Simulation summary

DFT-r2SCAN run on interstitial La atom in porous organosilicate glass (SiCOH) with two methyls per three Si atoms, q = +1, average of the lowest-energy sites of the cells (remark: this method missed its lab check; the glass is a bond-switching model) finished: distance from La to its nearest atom = 2.13 Å